DFT results

Compound  Functional  Remark  Log10 of the compensating charge per cm³
WS2, doped with 10^20.28 cm⁻³ Nb, grown at 900 °C with anion share 0  VASP (PBEsol with hybrid band edges)  an upper limit  12